DFT results

formula & space group & functional & result \\
\hline
BaPu4S8 & C2/m & r2SCAN+rVV10 & absolute local spin moment on Pu including SOC 4.17 μB; total spin magnetic moment with spin-orbit coupling 17.38 μB per formula unit \\
NpAl2 & Fd-3m & DFT-r2SCAN & absolute local spin moment on Np including SOC 3.65 μB \\
Sr$_2$EuAmO$_6$ & P2$_1$/c, #14 & DFT-r2SCAN & absolute local spin moment on Eu including SOC 5.91 μB; absolute local spin moment on Am including SOC 3.76 μB; total spin magnetic moment with spin-orbit coupling 9.84 μB per formula unit \\
BaCuAmO$_2$(BO$_3$) & P4bm, #100 & DFT-r2SCAN & absolute local spin moment on Cu including SOC 0.42 μB; absolute local spin moment on Am including SOC 5.29 μB \\
Ba$_2$FePaS$_5$ & Cmc2$_1$, #36 & r2SCAN+rVV10 & absolute local spin moment on Fe including SOC 3.01 μB \\
Ni$_3$PtO$_2$(BO$_3$)$_2$ & C2/m, #12 & r2SCAN+U & absolute local spin moment on Ni including SOC 1.71 μB \\
Ca$_2$CuIrO$_6$ & C2/m, #12 & DFT-r2SCAN & absolute local spin moment on Cu including SOC 0.55 μB; absolute local spin moment on Ir including SOC 0.99 μB \\
Rb$_5$AmO$_4$ & Pmmn, #59 & r2SCAN+rVV10 & absolute local spin moment on Am including SOC 4.82 μB \\